DFT results

SrCaO2 (P4/mmm), at 6 GPa by rigid-ion Morse (force field) -> lowest q = 0 optical phonon frequency ν_opt (minus sign if imaginary) 121.8 1/cm
BaLuO6Br (P312), on the lattice of BaLuO6I by r²SCAN -> lowest q = 0 optical phonon frequency ν_opt (minus sign if imaginary) 72.26 1/cm, mean clamped-ion dielectric constant 3.551, long-wavelength index of refraction (isotropic average) 1.885
Br₄Cs₂I₂Te (No. 139) by GGA-PBEsol -> lowest q = 0 optical phonon frequency ν_opt (minus sign if imaginary) 14.46 1/cm, mean clamped-ion dielectric constant 4.803, long-wavelength index of refraction (isotropic average) 2.192, linear birefringence (e-ray index minus o-ray index) 0.208
TiZn₅ (No. 65) by HSE -> lowest q = 0 optical phonon frequency ν_opt (minus sign if imaginary) 110.9 1/cm
BaMgOPo (No. 186), +1% biaxial strain in the (0001) plane by r²SCAN -> lowest q = 0 optical phonon frequency ν_opt (minus sign if imaginary) 38.24 1/cm
Ca₂CdRh₃ (No. 166) by HSE -> lowest q = 0 optical phonon frequency ν_opt (minus sign if imaginary) 60.98 1/cm
Cd3Hg2Se3Te2 (Cm) by PET-OMat-S (machine-learned potential) -> lowest q = 0 optical phonon frequency ν_opt (minus sign if imaginary) 20.41 1/cm
Al₂InN₃ (No. 119) by GGA-PBEsol -> lowest q = 0 optical phonon frequency ν_opt (minus sign if imaginary) 156.6 1/cm, average κ_L at 300 K 89.86 W/mK, basal-plane (⊥ c) lattice thermal conductivity at T = 300 K 109.5 W/mK, directionally averaged lattice thermal conductivity at 300 K without isotope scattering 90.44 W/mK
ClHIK (No. 6) by HSE -> lowest q = 0 optical phonon frequency ν_opt (minus sign if imaginary) 44.85 1/cm
CuAl2-type Ta2Ni (I4/mcm) by AM05 -> lowest q = 0 optical phonon frequency ν_opt (minus sign if imaginary) 91.27 1/cm
SeTa₂ (No. 129), +1% biaxial strain in the (001) plane by rVV10 -> lowest q = 0 optical phonon frequency ν_opt (minus sign if imaginary) 44.84 1/cm
ordered Ga₀.₈Al₀.₂P₀.₆As₀.₄ (No. 44) by MACE-MPA-0 (machine-learned potential) -> lowest q = 0 optical phonon frequency ν_opt (minus sign if imaginary) 70.00 1/cm
Au₃InSb₂ (No. 139) by rev-vdW-DF2 -> lowest q = 0 optical phonon frequency ν_opt (minus sign if imaginary) 18.22 1/cm
Al₅Mn (No. 189), +0.5% biaxial strain in the (0001) plane by DFT-LDA -> lowest q = 0 optical phonon frequency ν_opt (minus sign if imaginary) 170.7 1/cm
Sc2ZnIn (P4/mmm), +2.25% shear strain between [100] and [001] by HSE -> lowest q = 0 optical phonon frequency ν_opt (minus sign if imaginary) 112.1 1/cm
CrSi₂ (No. 70), +3% biaxial strain in the (001) plane, other dimensions held by GAM -> lowest q = 0 optical phonon frequency ν_opt (minus sign if imaginary) 195.4 1/cm
Ni2Ag3 (R-3m) by EAM (force field) -> lowest q = 0 optical phonon frequency ν_opt (minus sign if imaginary) 50.53 1/cm
CaSSeSn (No. 25) by PET-MAD-S 1.6 (machine-learned potential) -> lowest q = 0 optical phonon frequency ν_opt (minus sign if imaginary) 17.32 1/cm
AlB₂N₃ (No. 186) by GGA-PBEsol -> lowest q = 0 optical phonon frequency ν_opt (minus sign if imaginary) 119.9 1/cm, average κ_L at 300 K 102.9 W/mK, basal-plane (⊥ c) lattice thermal conductivity at T = 300 K 121.8 W/mK, c-axis component of the lattice thermal conductivity tensor at 300 K 64.92 W/mK, directionally averaged lattice thermal conductivity at 300 K without isotope scattering 109.1 W/mK
GeS₂ (No. 122), +2.4% biaxial strain in the (110) plane, other dimensions held by MACE-MPA-0 (machine-learned potential) -> lowest q = 0 optical phonon frequency ν_opt (minus sign if imaginary) 82.34 1/cm
Ga₃In₄P₇ (No. 160) by r²SCAN -> lowest q = 0 optical phonon frequency ν_opt (minus sign if imaginary) 34.65 1/cm, average κ_L at 300 K 29.27 W/mK, basal-plane (⊥ c) lattice thermal conductivity at T = 300 K 31.74 W/mK, c-axis component of the lattice thermal conductivity tensor at 300 K 24.34 W/mK, directionally averaged lattice thermal conductivity at 300 K without isotope scattering 29.78 W/mK
CrNa₂Te₄Ti (No. 10) by MACE-MPA-0 (machine-learned potential) -> lowest q = 0 optical phonon frequency ν_opt (minus sign if imaginary) 39.25 1/cm
CoPS (Pmn21), -1% uniaxial strain along [100] by PET-OMat-S (machine-learned potential) -> lowest q = 0 optical phonon frequency ν_opt (minus sign if imaginary) 192.4 1/cm
Cu₄Ti₃ (No. 139) by r²SCAN -> lowest q = 0 optical phonon frequency ν_opt (minus sign if imaginary) 116.7 1/cm
Ti6NiAs2 (P-62m) by PET-OMat-S (machine-learned potential) -> lowest q = 0 optical phonon frequency ν_opt (minus sign if imaginary) 138.8 1/cm
AlAuHf (No. 194) by r²SCAN -> lowest q = 0 optical phonon frequency ν_opt (minus sign if imaginary) -90.80 1/cm
OSe₂Sr₃ (No. 164) by r²SCAN -> lowest q = 0 optical phonon frequency ν_opt (minus sign if imaginary) 72.13 1/cm
tetragonal HfO₃Sr, +3% biaxial strain in the (100) plane by r²SCAN -> lowest q = 0 optical phonon frequency ν_opt (minus sign if imaginary) -58.87 1/cm, mean clamped-ion dielectric constant 4.087, long-wavelength index of refraction (isotropic average) 2.022
PtCuAl6 (P4/mmm) by MACE-MPA-0 (machine-learned potential) -> lowest q = 0 optical phonon frequency ν_opt (minus sign if imaginary) 54.39 1/cm
Sn₄YZr (No. 216) by r²SCAN -> lowest q = 0 optical phonon frequency ν_opt (minus sign if imaginary) -65.30 1/cm
bixbyite-type Al₂O₃ by GGA-PBEsol -> lowest q = 0 optical phonon frequency ν_opt (minus sign if imaginary) 241.9 1/cm, mean clamped-ion dielectric constant 3.262, long-wavelength index of refraction (isotropic average) 1.806, linear birefringence (e-ray index minus o-ray index) 0.000; vs measured: Al2O3 (corundum, R-3c): size of the birefringence 0.008 (single crystal, visible); Al2O3 (phase not stated): electronic permittivity 3.13 (square of refractive index); Al2O3 (sapphire, R-3c): refractive index 1.7 (infrared window)
MgTaPd6 (P4/mmm) by PET-OMAD-S (machine-learned potential) -> lowest q = 0 optical phonon frequency ν_opt (minus sign if imaginary) 105.7 1/cm